Computed values

famatinite Cu3S4Sb [I-42m] ([110] axis strained uniaxially by -0.8%) was studied in DFT-r2SCAN, where its near-Fermi-level density of states (DOS, window half-width ≈ 0.2 eV) equals 0.139 states/eV per atom, its strain energy Es equals 0.361 meV atom⁻¹ and its longitudinal stress in uniaxial tension (+) or compression (−) equals -0.675 GPa.